Within r2SCAN+rVV10, the etch step (*O)SiF3 + PF3(g) → *OPF2 + SiF4(g) (PF3 breaking the last Si-O back bond; once the site has reacted with 1 HF) on hydroxylated (0001) surface of α-quartz SiO$_{2}$ with 9.7 geminal Si-OH groups per nm² (1.44 nm² surface cell) (remark: not checked against measurements) is found to have a ΔE$_{ads}$ prior to reaction (< 0 when bound) of -0.23 eV, a reaction energy from separated reactants to separated products of 0.39 eV, a ΔE$_{r}$ for the most favorable site identified (isolated reactants → isolated products) of 0.11 eV and a ΔE (separated reactants → adsorbed products) of 0.07 eV.
Within HSE06-D3(BJ)//r2SCAN+rVV10, the etch step (*Ge)3GeF + H2O(g) → (*Ge)3Ge(OH) + HF(g) (H2O replacing F) on (111) surface of germanium with one F atop every top-layer Ge atom (1.25 nm² surface cell) (remark: not checked against measurements) is found to have a ΔE$_{ads}$ before reaction (negative if bound) of -0.45 eV, a reaction energy from the separated reactants to the separated products of 0.09 eV, a ΔE$_{rxn}$ (separated reactants → adsorbed products, before desorption) of -0.25 eV and a desorption energy of the volatile product of 0.35 eV.